First-principles data

1. a-InGaZnO$_4$ obtained at a quenching rate of 3 K ps⁻¹, O atom (bonded to 1 In, 1 Ga and 1 Zn; 2.17 Å from the defect) at interstitial H (charge -1; as a hydroxyl; nearest metals Zn at 2.5 Å, Zn at 2.6 Å, Ga at 2.7 Å, Zn at 2.8 Å and Ga at 3.2 Å): HSE06 on r2SCAN geometries (remark: such values missed their lab check; a learned potential made the glass; metals trap two of the electrons, and in HSE06 such forms are almost never as stable as charge +1; includes a lasting rearrangement of the glass) ¹⁷O quadrupole coupling C_Q (eQV_zz/h) 3.90 MHz